Computed values

| compound | space group | case | method | formation enthalpy [eV per atom] | lab value |
|---|---|---|---|---|---|
| Zr2BeB3 | P6/mmm | - | r²SCAN | -0.87 | - |
| LuNi4In | F-43m | - | r²SCAN | -0.39 | - |
| LiAgTe2F10 | C2 | - | r2SCAN+D4 | -2.25 | - |
| MgMoO3(SeO3) | P2_1 | - | r2SCAN+rVV10 | -1.91 | - |
| EuYO2(OH)2 | P2_1/m | - | r2SCAN+rVV10 | -2.69 | - |
| Rb3VO4 | Cmc2_1 | no spin | GGA-PBE | -2.13 | - |
| RbSbO3 | Pm-3m | - | r2SCANh | -1.58 | - |
| SrNiO3 | I4/mcm | - | r²SCAN | -1.75 | - |
| Bi2Te2Se | R-3m | - | HSE06+D3 | -0.33 | formation enthalpy -112 kJ/mol, or -0.232 eV/atom |
| Rb5Lu(O2)4 | I-4 | - | r²SCAN | -1.53 | - |
| USn3 | Pm-3m | - | GGA-PBE | -0.15 | formation enthalpy -96.6 kJ/mol (298 K) |
| IrI3 | C2/m | - | r2SCAN+D4 | -0.20 | - |
| CsLi2Sn2Ge2 | R-3m | - | r²SCAN | -0.22 | - |
| SrMn2OF4 | I41/a | - | r2SCAN+U | -3.08 | - |
| MnZrF6 | P6_3/mmc | - | r²SCAN | -3.58 | - |
| Ho2NBr3 | C2/m | - | optB86b-vdW | -1.93 | - |